Computed values

When a short-circuited Ru(0001)/Hf0.5Zr0.5O2(111)/Ru(0001) capacitor with a polar Pca2_1 film (6-cation-layer ordered-alloy film, hcp Ru coherently strained to it, single domain, abrupt interfaces, cubic fluorite as the polarization reference, 1/2 N added at the top contact per cation of the outermost layer, polarized downward) is calculated with RPBE on r2SCAN+rVV10 geometries (remark: not checked against measurements), the out-of-plane E-field in the film (negative if depolarizing) is -0.5 MV/cm.

We ran LDA on r2SCAN+rVV10 geometries on a short-circuited W(110)/Hf0.5Zr0.5O2(001)/W(110) capacitor with a polar Pca2_1 film (8 cation planes thick, ordered alloy, bcc W strained to fit the film, abrupt single-domain model, polarization counted from cubic fluorite, with Ta in place of all the outermost cations and 1/2 O added for each outermost cation at its top interface, polarized away from the top interface) (remark: not checked against measurements) and found that its out-of-plane E-field in the film (negative if depolarizing) is -0.1 MV/cm.

We ran TASK on r2SCAN+rVV10 geometries on a shorted capacitor of tetragonal (P4mm) PbTiO3 (001) between Pt(001) electrodes (9 cation planes thick, ending in TiO2, fcc Pt strained to fit the film, abrupt single-domain model) (remark: not checked against measurements; the film is so thin that its interfaces distort its middle; a band edge is near the Fermi level in r2SCAN+rVV10, so carriers may spill into the film) and found that its out-of-plane E-field in the film (negative if depolarizing) is -4.3 MV/cm.

We ran TASK on r2SCAN+rVV10 geometries on a ferroelectric Pca2_1 Hf0.5Zr0.5O2(001) film sandwiched between Ti-terminated TiN(111) electrodes under short-circuit conditions (8 cation planes thick, ordered alloy, rock-salt TiN strained to fit the film, abrupt single-domain model, polarization counted from cubic fluorite, with Ti in place of all the outermost cations at its top interface, polarized toward the top interface) (remark: not checked against measurements; sensitive to spin; the film became distorted at an interface) and found that its out-of-plane E-field in the film (negative if depolarizing) is -2.6 MV/cm.

We ran RPBE on r2SCAN+rVV10 geometries on a shorted capacitor of polar (Pca21) Hf0.5Zr0.5O2 (111) between Mo(111) electrodes (6 cation planes thick, ordered alloy, bcc Mo strained to fit the film, abrupt single-domain model, polarization counted from cubic fluorite) (remark: not checked against measurements; the electrode is strained by up to 7.2%) and found that its out-of-plane E-field in the film (negative if depolarizing) is 1.8 MV/cm.